Calculated properties

Calculations on R-3 Y6WO12(01-12) on P21/c Ba3P14(010) with r²SCAN+rVV10 yield a work of separation of 1.01 J/m², a shortest distance across of 2.51 Å and an interface dipole of -1.12 eV. With r²SCAN+rVV10, we obtain for a film of fcc Pt (111) on orthorhombic BaZnOS (010) (remark: this method failed a lab check: work of separation) a work of separation of 1.36 J/m².